## SiO2 (amorphous, surface OH: 4.1 nm⁻²), band of the antisymmetric Si-C stretch of CH3 bonded to Si (mixed with the skeletal bend at Si bonded to two C, Cl and O; one mode per cell) at the reacting site after the step O-H* + SiMe3Cl → O-SiMe2Cl* + CH4, cell area 1.5 nm²
DFT (PBEsol) results
remark: not checked against measurements; one small patch, and a learned potential made the glass; the product may have lower forms; rough, from few k-points
infrared intensity (per cell, summed over both in-plane directions): 140 km/mol